DFT results

formula & space group & method & formation energy [eV per atom] & measured \\
\hline
MnGa2 & P4/mmm & r²SCAN+rVV10 & -0.2 & - \\
CsClO4 & P-3m1 & DFT (r2SCAN) & -0.7 & CsClO4 (Pnma): formation enthalpy = -443.1 kJ/mol, or -0.7654 eV/atom (298 K) \\